Calculated properties

[r2SCAN+U] Sr₁₆AgCo₇Te₈O₄₈ [P1̄]: volume per atom = 12.8 Å³ per atom
[RPBE] ScGa₂(0 1 0) slab [Cmmm] (remark: on (010), next to Ga and Sc): ΔE‡(N₂* dissociation, RPBE) = 1.61 eV, DFT-RPBE N₂ dissociation barrier starting from the gas-phase molecule = 1.34 eV, final-state energy EFS for N₂ dissociation (adjacent fragments, RPBE) = -0.34 eV, RPBE transition-state energy for N₂ dissociation = 1.336 eV
[r2SCAN meta-GGA] potassium metatitanate (K₂TiO₃) [Cmcm], (1 0 1) slab: E_surf = 0.56 J m-2
[r2SCAN meta-GGA] K₄(CO₃)₂·3H₂O [C2/c], neutral K vacancy: M_tot(with vacancy) − M_tot(pristine) = 0.43 μB